compound & symmetry & method & remark & net spin moment [μB/atom] \\
\hline
PtCdIn & I4/mmm & DFT-PBE & - & 0.00 \\
AlCa2SbO6 & P2_1/c & DFT-r2SCAN & - & 0.00 \\
CuZrSi2 & P4/nmm & DFT-r2SCAN & - & 0.00 \\
Ba3GeO & Pm-3m & r2SCAN+rVV10 & - & 0.00 \\
fresnoite (TiBa2Si2O8) & - & DFT-r2SCAN & - & 0.00 \\
CaSb2S3I2 & C2/m & r2SCAN+rVV10 & - & 0.00 \\
BiGaWO6 & P312 & DFT-r2SCAN & - & 0.00 \\
V2O5 (divanadium pentoxide) & C2/c & r2SCAN+rVV10 & - & 0.00 \\
BaPbF6 (barium hexafluoroplumbate(IV)) & Cmme & r2SCAN+rVV10 & - & 0.00 \\
RhAsS & Pmn2_1 & DFT-r2SCAN & - & 0.00 \\
ScHTe & P-6m2 & DFT-r2SCAN & - & 0.00 \\
SnHf2GeTe6 & Cm & r2SCAN+rVV10 & - & 0.00 \\
K2Zn5Sb4 & I-42m & DFT-r2SCAN & - & 0.00 \\
Rb2I2ClF3 & Pm & r2SCAN+rVV10 & - & 0.00 \\
Rh4YSi2 & P4_2/mnm & r2SCAN+rVV10 & - & 0.00 \\
HfSc2Se4 & P2/c & r2SCAN+rVV10 & - & 0.00 \\
YAl3B2 & P6/mmm & DFT-PBEsol & - & 0.00 \\
Li2Sb & Pmmn & DFT-r2SCAN & - & 0.00 \\
B32 GaLi & - & DFT-r2SCAN & - & 0.00 \\
BiBr3 & P21/c & HSE06+D3 & - & 0.00 \\
NaNi2S3 & R-3m & DFT-r2SCAN & - & 0.00 \\
PbSc & P4/mmm & DFT-r2SCAN & the magnetic order is undecided & 0.35 \\
LiBiF6 & R-3 & DFT-r2SCAN & - & 0.00 \\
Y2LaB6C3 & R-3m & DFT-r2SCAN & - & 0.00 \\
CdRhLa & P-62m & DFT-r2SCAN & - & 0.00 \\
AgPd2H2 & P-3m1 & DFT-r2SCAN & - & 0.00 \\
Ti4MgC2S & R-3m & DFT-r2SCAN & - & 0.00 \\
Cs2PdCl6 & Fm-3m & r2SCAN+rVV10 & - & 0.00 \\
HgSb2O6 & P-31m & DFT-HSE06 & - & 0.00 \\
PtLiH2 & R-3m & DFT-PBEsol & - & 0.00 \\
TlCrSe2 & P-3m1 & DFT-r2SCAN & the magnetic order is undecided & 0.00 \\
Cs2ThO3 (caesium thorate) & P6_3/mcm & DFT-r2SCAN & - & 0.00 \\